Calculated properties

Compound  Symmetry  Case  Theory  Remark  Result
6-cation-layer free-standing (0001) slab of hexagonal wurtzite GaN (P63mc)  -  2×2 cell, with 2 × (NH2⁻ added on the positive face and H⁺ added on the negative face) per 35 Å² cell  r2SCAN+rVV10  not checked against measurements  mean cation–anion bond length in cation layer 1 (numbered from the positively polarized face) 1.941 Å; mean cation–anion bond length in cation layer 2 (numbered from the positively polarized face) 1.933 Å; mean cation–anion bond length in cation layer 3 (numbered from the positively polarized face) 1.939 Å; mean cation–anion bond length in cation layer 4 (numbered from the positively polarized face) 1.939 Å; mean cation–anion bond length in cation layer 5 (numbered from the positively polarized face) 1.938 Å; mean cation–anion bond length in cation layer 6 (numbered from the positively polarized face) 1.922 Å
OH⁻-induced cleavage of the Si-C bond of SiF3-CH2F in water (cluster model of an as-deposited or plasma-treated low-k film)  -  3 further explicit waters, etchant at 1 mol/L, associative path  LC-ωPBE-D3(BJ)/SMD//B3LYP-D4  this method missed its lab check; the change with temperature is unreliable  log10 of the reaction rate per bond in 1/s from the Eyring equation at 80 °C with 1 M etchant -7.6
amorphous ternary oxide containing indium and gallium in a mole ratio of 3 to 1  -  O atom (of those within 4 Å) whose 1s level changes most at an O vacancy holding one H (charge +1)  LAK on r2SCAN geometries  such values missed their lab check; a learned potential made the glass; some sites aren't minima in HSE06; some sites include a lasting rearrangement of the glass  mean abs(C_Q) of ¹⁷O over 24 sites 3.16 MHz; 24-site minimum of the magnitude of C_Q = eQV_zz/h for O-17 0.87 MHz; maximum absolute nuclear quadrupole coupling constant C_Q of oxygen-17 among 24 sites 6.37 MHz; standard deviation (1σ) of the magnitude of the ¹⁷O quadrupolar coupling constant C_Q over 24 sites 1.50 MHz; mean magnitude of the ¹⁷O quadrupolar coupling constant C_Q over the 4 sites coordinated by 2 In and 1 Ga 4.43 MHz; mean absolute value of C_Q(O-17) over the 4 sites bonded to 3 In 4.79 MHz
the reaction MoH2Cp2(g) + 4 SiHCl3(g) → MoSi2(s) + 2 SiCl4(g) + 5 C2H2(g) + H2(g) + 4 HCl(g)  -  -  ωB97M(2) with measured sublimation enthalpies and rev-vdW-DF2's formation energy of the solid  the same calculation in ωB97M-V missed its lab check  heat of reaction at 298 K (ΔH) 11.11 eV
Si-Si bond cleavage in SiH2F-SiH3 (a cluster model of silicon) by OH⁻ in aqueous solution  -  3 further explicit waters, etchant at 1 mol/L, an alternative to the lowest path found, associative path  PBE0-D3(BJ)/SMD//B3LYP-D4  this method missed its lab check; rough, as a constrained structure stands in for a saddle  activation free energy at 25 °C (largest rise from the reactants or any earlier minimum) 32.5 kJ/mol
otherwise H-covered cubic SiC(001)-2×1 (3C polytype)  -  reaction CH3* → CH2* + H* (decomposition of an adsorbed fragment; the group's H moves to a surface Si atom that is bonded to its site) at the two atoms of one dimer (Si-CH3 and bare Si), 1.52 nm² cell  r2SCAN+rVV10  this method missed its lab check on barriers  E_a 2.31 eV; reverse barrier 1.76 eV
2H-MoS2  P63/mmc  C on S's site next to W on Mo's site, 2H polytype, at the measured lattice, charge 0, Cs symmetry, local vibrational mode: the 2nd highest of 3  r2SCAN  -  harmonic vibrational frequency 617 cm^-1; harmonic LVM frequency (defect carbon as ¹³C instead of ¹²C) 595 cm^-1
amorphous In-Ga-Zn oxide (In:Ga:Zn = 2:1:3)  -  O atom (bonded to 1 In, 1 Ga and 1 Zn; 2.81 Å from the defect) at interstitial H (charge +1; as a hydroxyl; nearest metals In at 2.7 Å, In at 2.8 Å, Zn at 2.8 Å, Zn at 2.8 Å and Ga at 3.1 Å)  r2SCAN  not checked against measurements; a learned potential made the glass; includes a lasting rearrangement of the glass; without the cell's charged background, about 0.2 eV higher per unit of positive charge; with the core hole its sign may differ  initial-state oxygen 1s core-electron binding energy minus its mean value in the film without defects -0.05 eV; ΔE_B(O 1s, initial state) with respect to the same site in the defect-free cell 0.00 eV
polar orthorhombic (Pca21) ZrO2 with Ce on 6.25% of the cation sites  -  (001) film at +3% biaxial strain, one quasi-random Zr30Ce2O64 cell, uniform polarization reversal with the polar and spacer layers swapping roles  r2SCAN+rVV10  not checked against measurements; the path passes a structure below both polar states  polarization reversal barrier 6.6 meV per formula unit
Si(100)-(2×1), with one Cl on each dimer atom  -  Ta atom (in F5Ta; bonded to 5 F, and to Cl of the surface) of reacted TaF5 (turned into ClF5Ta (with Cl from the slab, on Si)), coverage 0.85 per nm²  PBEsol ΔSCF on r2SCAN+rVV10 geometries  not checked against measurements; other products may be lower; less sure, as electrons probably drifted into a level that the hole pulls down; less sure for a transition metal in a compound  Ta 4f7/2 XPS peak shift in binding energy, referenced to Ta with 5 bonded F neighbours in TaF5 vapour -2.54 eV
amorphous ternary oxide containing indium and gallium in a mole ratio of 2 to 1  -  O atom (bonded to 2 In and 1 Ga; 3.20 Å from the defect) at interstitial H (charge +1; as a hydroxyl; nearest metals In at 2.5 Å, In at 2.7 Å, In at 2.7 Å, In at 2.8 Å and In at 2.9 Å)  HSE06 on r2SCAN geometries  such values missed their lab check; a learned potential made the glass  ¹⁷O quadrupolar coupling constant C_Q 4.64 MHz
amorphous multicomponent oxide with In, Ga and Zn cations in a mole ratio of 1:2:1  -  In atom (bonded to 6 O at 2.11 to 2.22 Å), defect-free, quenched sample 8  HSE06 on r2SCAN geometries  such values missed their lab check, which had only other elements; a learned potential made the glass  ¹¹⁵In nuclear quadrupole coupling constant (C_Q) -94 MHz
cubic zirconium(III) nitride  Fm-3m  Cd substitutional on N (Cd_N), rich limits set by the pure elements or spontaneous vacancies, ignoring other compounds  RPBE on r2SCAN geometries  not checked against measurements  dissolution energy of Cd from bulk Cd (Zr-rich) 6.28 eV; dissolution energy of Cd from bulk Cd (N-rich) 8.25 eV
C in place of O with additional F near the interface of amorphous SiO2 atop amorphous InGaZnO4 in model 2  -  3.7 Å into the amorphous InGaZnO4 from interface 1  HSE06  one site in one model; this method missed its lab check  C-13 A_iso for the atom with the most unpaired spin in the +4 charge state 298.2 MHz
SiH2I2* → SiH2I* + I* on the Si-terminated CoSi2(111) surface with 3.6 CO/nm² preadsorbed  -  1.12 nm² cell  harmonic transition-state theory on RPBE//rev-vdW-DF2  the reactant is unbound in this method, so this means little  200 °C forward rate constant, log10(k/s⁻¹) 6.9; 300 °C forward rate constant, log10(k/s⁻¹) 7.8; 400 °C forward rate constant, log10(k/s⁻¹) 8.5
polar orthorhombic (Pca21) Hf0.5Zr0.5O2 with Y on 12.5% of the cation sites and compensating vacancies on 3.12% of the O sites  -  (001) film at +2% biaxial strain, one quasi-random Hf14Zr14Y4O62 cell, uniform polarization reversal with the polar and spacer layers swapping roles  r2SCAN+rVV10  -  transition-state volume per cation 35.11 Å3; calculated electronic band gap (at the transition state) 4.3 eV
α-cristobalite SiO2(101) with a single-silanol density of 4.9 nm⁻²  -  band of the wag of CH2 bonded to two C (mixed with the C-C stretch of CH bonded to two C and Ru; bend of CH bonded to two C and Ru; one mode per cell) at the reacting site before the step O-Ru(EtCp)* + N2H4 → O-Ru(NHNH2)* + EtCpH (earlier: Ru(EtCp)(dmpd) binds at O-H and loses dmpd as Hdmpd; dmpd = 2,4-dimethylpentadienyl), 1.6 nm² cell  PBEsol  such values missed their lab check in r2SCAN+rVV10; another conformer than in r2SCAN+rVV10  harmonic frequency 1289 cm^-1
Sb-doped ZnSe (F-43m, 6.9×10²⁰ cm⁻³, 3.12% of Se sites substituted)  -  periodic array of neutral dopants, at the undoped r2SCAN lattice, site symmetry -43m, no spin-orbit coupling  TASK on r2SCAN geometries  not checked against measurements; another form is close in energy, and other methods may prefer it; its carriers are neither clearly free nor bound; the valence band edge is ill-defined  calculated band centre of the minority-spin Sb p impurity band in the band gap above the VBM 0.37 eV; calculated E_min − E_VBM of the minority-spin Sb p in-gap band 0.20 eV; calculated top of the minority-spin Sb p impurity band in the band gap, measured from the valence band maximum 0.51 eV; occupation of the Sb p level in the gap, minority spin 68 %; Sb site projection of the spin-minority Sb p-derived gap state 39 %
Pd_n cluster (n = 2) adsorbed on a 1T-phase SnS2 monolayer  -  lowest form found, unreacted with the surface  rev-vdW-DF2  the same calculation in r2SCAN+rVV10 missed its lab check; rests on an intact structure that is metastable against reacting with the surface; the flat form isn't level  energy gain per atom on clustering of isolated adatoms (positive if clustering is favourable) -0.29 eV; detachment energy of one atom to an isolated adatom -0.57 eV; E_f/atom, referenced to the bulk metal 0.90 eV; E_bind per atom, free-atom reference (positive = stable) 3.13 eV
amorphous ternary oxide containing gallium and zinc in a mole ratio of 2 to 1  -  O atom (bonded to 3 Ga; 3.63 Å from the defect) at interstitial H (charge +1; as a hydroxyl; nearest metals Ga at 2.4 Å, Ga at 2.6 Å, Zn at 2.6 Å, Ga at 2.6 Å and Zn at 3.2 Å)  HSE06 on r2SCAN geometries  such values missed their lab check; a learned potential made the glass; the sign means little, as η is near 1  ¹⁷O quadrupolar coupling constant C_Q -4.81 MHz
zinc-blende GaAs  F-43m  C on As's site next to a vacancy of As, net spin 0 μB at charge 0 and 1 μB at charge -1, in a metastable form at charge 0  HSE06  one charge is never the lowest (negative U); such barriers missed their lab check, and real ones can be far lower  classical electron capture barrier at charge 0 from the configuration coordinate diagram 0.03 eV; E_b (Marcus), electron capture, q = 0 0.02 eV; non-radiative hole-capture barrier by Marcus theory, starting from charge state -1 0.29 eV
the aqueous cleavage of the Si-H bond of Si(SiH3)3-H (a cluster model of silicon) by OH⁻  -  no further explicit waters, etchant at 1 mol/L, associative path  ωB97M-V/SMD//B3LYP-D4  this method missed its lab check; with so few waters the barrier may be far off  gas-phase electronic term ΔE‡_gas of the Gibbs energy of activation at 25 °C 71.2 kJ/mol; continuum solvation contribution to ΔG‡ at 25 °C -19.1 kJ/mol; ΔZPVE term in ΔG‡ (25 °C) -7.8 kJ/mol; finite-temperature enthalpy correction to the Gibbs free energy barrier (without ZPVE) at 25 °C -1.8 kJ/mol; entropic contribution (−TΔS‡) to the Gibbs free energy of activation at 25 °C 3.5 kJ/mol
rearranged form of amorphous Al2O3 with F  -  one impact of a neutral 25 eV H atom, incident along the normal, aimed at a point 0.1 Å from the highest Al atom, on a line that passes 0.84 Å from F 1.3 Å above the top and 0.10 Å from Al at the top, slab at 0 K, depths below the host's highest atom, negative above it  r2SCAN molecular dynamics  one trajectory, not a mean; a learned potential made the glass  slab KE at t = 5.6 fs 0.90 eV; slab KE at t = 6.6 fs 2.51 eV; slab KE at t = 8.6 fs 2.61 eV; slab KE at t = 10.5 fs 2.24 eV; slab KE at t = 11.5 fs 2.04 eV; slab KE at t = 13.4 fs 1.66 eV
hydroxylated monoclinic HfO2(-111), with 2.3 terminal OH and 2.3 bridging OH per nm²  -  band of the rock of CH3 bonded to C (mixed with the twist of CH2 bonded to C and S; rock of CH2 bonded to C and S; one mode per cell) at the reacting site after the step OH* + EtSH → SEt* + H2O, 1.3 nm² cell  PBEsol  not checked against measurements; the product may have lower forms  surface-normal component of the infrared intensity per cell 0.4 km/mol